DFT results

crystal  symmetry  case  theory  calculated band gap [eV]  measured
Ba2HfPbO6  P4/mmm  -  HSEsol  1.19  -
tetragonal rutile SnO2  -  +1.2% (110) biaxial strain  DFT (PBEsol)  0.77  unstrained SnO2 (tetragonal, P42/mnm): band gap = 3.6 eV
Hf3GeSi2N8  Pm  -  HSE06@PBE  3.18  -
Ta2WGe6  C222  -3% uniaxial strain along [100]  WC+SOC  0.00  -